{"compound": "amorphous SiO2/largely crystalline HfO2 with a layer of Ce-Ac oxide containing 75% Ce and 25% Ac", "method": "r²SCAN with HSE06's opening", "remark": "a learned potential made the glass", "calculated band gap Eg of the slab [eV]": 2.593}
{"compound": "crystalline AlCr on amorphous ZrO2 with 4.5 O/nm² between them", "method": "r2SCAN", "remark": "a learned potential made the glass", "work function of the metal surface exposed by separating the interface [eV]": 4.484, "unrelaxed work of separation [J m-2]": 3.439}
{"compound": "InAs/ZnTe, pseudomorphic on InAs(110)", "method": "HSE06 + spin-orbit coupling", "barrier height for holes going from InAs to ZnTe [eV]": 0.123, "calculated Eg(InAs) [eV]": 0.300, "calculated Eg(ZnTe) [eV]": 1.990}
{"compound": "TiAl(101) coating on X1 oxyorthosilicate-type La2SiO5(−101)", "method": "r²SCAN+rVV10", "remark": "this method failed its lab check", "interfacial cleavage energy [J m-2]": 1.33, "work of adhesion (lesser of the work of separation and twice the metal surface energy) [J m-2]": 1.33, "equilibrium wetting angle θeq [degrees]": 110}
{"compound": "F-43m BAs(110) covered by F-43m InSb(110)", "method": "r²SCAN+rVV10 with HSE06 band edges", "barrier height for holes going from InSb to BAs [eV]": 0.08, "barrier height for electrons going from BAs to InSb [eV]": -1.59}
{"compound": "Si(111) with a LuSi overlayer, with interfacial Te", "method": "r2SCAN", "specific interface energy γi [J m-2]": 0.92}
{"compound": "Bi(0001) on LaInO3(001) (orthorhombic perovskite structure)", "method": "r²SCAN+rVV10 with HSE06 band edges", "n-SBH [eV]": 2.02}
{"compound": "LaGaO3/SrHf0.25Ge0.75O3, pseudomorphic on LaAlO3(001)", "method": "a dielectric-dependent hybrid + spin-orbit coupling", "remark": "this method failed a lab check: barrier for electrons", "barrier height for electrons going from LaGaO3 to SrHf0.25Ge0.75O3 [eV]": -0.707}
{"compound": "Ir3Ni/a-Al2O3", "method": "r2SCAN", "remark": "a learned potential made the glass; this method failed a lab check: effective work function on HfO₂", "effective workfunction Φ_eff [eV]": 4.933}
{"compound": "Hg0.25Cd0.75S/CdS, pseudomorphic on InP(110)", "method": "HSE06 + spin-orbit coupling", "barrier height for electrons going from Hg0.25Cd0.75S to CdS [eV]": 0.317, "barrier height for holes going from Hg0.25Cd0.75S to CdS [eV]": 0.170, "calculated Eg(Hg0.25Cd0.75S) [eV]": 1.600, "calculated Eg(CdS) [eV]": 2.087}
{"compound": "KTa0.25Nb0.75O3/PbHfO3, pseudomorphic on KTa0.25Nb0.75O3(001)", "method": "a dielectric-dependent hybrid + spin-orbit coupling", "barrier height for holes going from KTa0.25Nb0.75O3 to PbHfO3 [eV]": -0.737, "calculated Eg(KTa0.25Nb0.75O3) [eV]": 3.019, "calculated Eg(PbHfO3) [eV]": 3.055}
{"compound": "InP(001) with a ScSi overlayer", "method": "r²SCAN with HSE06 band edges", "remark": "this method failed a lab check: a barrier's change between two contacts on one III–V crystal; this method failed a lab check: a barrier's change between two nitrides or other such compounds on Si or Ge", "n-SBH [eV]": 0.20, "p-SBH [eV]": 1.13}